Simulation summary

At the r2SCAN level, Zn2Te2O7 (P1) shows an electron density-of-states effective mass of 1.5 mₑ, an effective density of states in the conduction band at 300 K of 4.4e+19 cm^-3, a ΔE to next CB of 1.45 eV, an effective hole mass of 6.7 mₑ, a hole density-of-states effective mass of 8.3 mₑ and an effective density of states at the valence band edge at 300 K of 6e+20 cm^-3.